Simulation summary

Task: estimate the HSE06 on r2SCAN geometries result for an O atom (neighbours Zn at 1.98 Å (which has 5 O), Zn at 2.03 Å (3 O), Ga at 2.05 Å (5 O), In at 2.09 Å (4 O); 2.38 Å from the defect) at an O vacancy with one H 4.7 Å away (charge 0; as H on metal; the missing O was bonded to 1 In and 2 Zn; the metals nearest to the vacant site are In at 1.6 Å, Zn at 2.2 Å, Zn at 2.4 Å, Zn at 3.1 Å and Ga at 3.4 Å) in amorphous mixed oxide of indium, gallium and zinc in the atomic proportions 1:1:2 (remark: a learned potential made the glass; it may ionize in a larger cell; this form is never the stable one in HSE06).
Answer: s-orbital spin population in the atom's PAW sphere 0.006 electrons and p-projected spin density integrated over the atomic PAW sphere 0.081 electrons

Task: estimate the HSE06 on r2SCAN geometries result for an O atom (neighbours Ga at 1.87 Å (which has 4 O), Zn at 1.98 Å (4 O), In at 2.14 Å (5 O), Ga at 2.20 Å (5 O); 2.88 Å from the defect) at an O vacancy with one H 2.5 Å away (charge 0; as H on metal; the missing O was bonded to 3 In; the metals nearest to the vacant site are In at 2.1 Å, In at 2.1 Å, In at 2.2 Å, Zn at 2.9 Å and Ga at 3.5 Å) in InGaZnO4 (amorphous, quench rate = 3 K/ps) (remark: a learned potential made the glass; it may ionize in a larger cell; this form is never the stable one in HSE06).
Answer: s-orbital spin population in the atom's PAW sphere 0.005 electrons and p-projected spin density integrated over the atomic PAW sphere 0.026 electrons

Q: What does r²SCAN give for an In atom (neighbours O at 2.09, 2.11, 2.15, 2.23 and 2.25 Å; nearest metal Zn at 3.19 Å; 4.91 Å from the defect) at an O vacancy holding one H (charge 0; as H on metal; the missing O was bonded to 1 In and 2 Ga; nearest metals Ga at 1.7 Å, Ga at 1.9 Å, In at 2.4 Å, Ga at 3.4 Å and Zn at 3.5 Å) in amorphous mixed oxide of indium, gallium and zinc in the atomic proportions 1:4:1 (remark: a learned potential made the glass; it may ionize in a larger cell; this form is never the stable one in HSE06)?
A: The s-orbital spin population in the atom's PAW sphere is 0.008 electrons, the p-projected spin density integrated over the atomic PAW sphere is 0.001 electrons and the d contribution to the atomic spin moment inside the PAW sphere is 0.002 electrons.

Q: What does r²SCAN give for an In atom (neighbours O at 2.04, 2.11 and 2.11 Å; nearest metal Zn at 2.97 Å; 1.75 Å from the defect) with the most spin in its sphere at an O vacancy holding one H (charge 0; as H on metal; the missing O was bonded to 2 In and 2 Zn; nearest metals In at 1.7 Å, In at 2.1 Å, Zn at 2.5 Å, Zn at 2.7 Å and Zn at 2.9 Å) in amorphous In-Ga-Zn oxide (In:Ga:Zn = 5:1:6) (remark: a learned potential made the glass; it may ionize in a larger cell; this form is never the stable one in HSE06)?
A: The s-orbital spin population in the atom's PAW sphere is 0.137 electrons, the p-projected spin density integrated over the atomic PAW sphere is 0.096 electrons and the d contribution to the atomic spin moment inside the PAW sphere is 0.001 electrons.